[a collision-limit estimate on CCSD(T)//PBE0-D3(BJ)] the gas-phase reaction Zn(acac)2(NH3) → Zn(acac)2 + NH3, acac: acetylacetonato (remark: not checked against measurements): log10 of an upper bound on the high-pressure rate constant in s⁻¹ at 200 °C = 11.8, log10 of an upper bound on the high-pressure rate constant in s⁻¹ at 300 °C = 12.5, log10 of an upper bound on the high-pressure rate constant in s⁻¹ at 400 °C = 13.0
[r²SCAN] interstitial H in amorphous In-Ga-Zn oxide (In:Ga:Zn = 3:1:2), charge -1, with H bonded to In at 1.82 Å, Zn at 1.98 Å, and 2.65 Å from the nearest O (remark: a learned potential made the glass; this method's wavenumbers just missed their lab check): maximum harmonic vibrational wavenumber of H = 1530 cm⁻¹, Bader charge on H = -0.43 e
[RPBE] rock-salt TaC (Fm-3m), B migration by the interstitial mechanism, path: the lowest for long-range travel (remark: a rival form or path lies close; not checked against measurements): lowest eigenvalue of the saddle-point elastic dipole tensor relative to the orientation-averaged ground state (positive for lattice expansion) = -4.3 eV, second-largest eigenvalue of the migration dipole tensor P_sad − ⟨Pgs⟩, ground state averaged over its orientations, positive sign for dilation = -1.8 eV, maximum eigenvalue of the elastic dipole difference P_saddle − ⟨Pgs⟩, with ⟨ ⟩ the average over orientations (positive = expansive) = 22.6 eV
[ωB97M-V/SMD//B3LYP-D4] first saddle point on the reaction path for Ga–N bond rupture by HF in water-solvated Ga(OH)2(H2O)-NHGa(OH)2(H2O) (cluster model for GaN), 3 further explicit waters, etchant at 1 mol/L, a path on which the metal first binds the new group; at this point: Ga-F forms and H transfer: Wiberg bond index of the Ga–N bond to the leaving group = 0.54, IAO charge on the central Ga atom = 1.35 e, IAO atomic charge on the departing N atom = -0.95 e, Wiberg bond index (WBI) for the incipient Ga–F bond = 0.09